Simulation summary

Task: estimate the r²SCAN result for SrIr2GaSn [P4/nmm].
Answer: lightness in the CIE L*a*b* color space 78, CIELAB red-green coordinate a* 0.00, colour coordinate b* 1 and CIELAB chroma C* 1